Calculated properties

trigonal Zn2CuCa2P3 in No. 156 by HSE06 hybrid DFT -> calculated electronic band gap 0.6 eV
orthorhombic BeRbP in No. 63 by HSE06 hybrid DFT -> calculated electronic band gap 1.5 eV
tetragonal Co3FeMn6 in No. 129 by r2SCAN meta-GGA -> calculated electronic band gap 0.0 eV
monoclinic FeBaF6 in No. 12 by r2SCAN+U -> calculated electronic band gap 0.5 eV